Computed values

DFT-PBE predicts that Bi substituting for Te (site 3 of 5) in W2Mo2Se3Te5 (space group Pm) (1 in 10) has a density of states within about 0.4 eV of the Fermi energy of 0.369 states/eV per atom.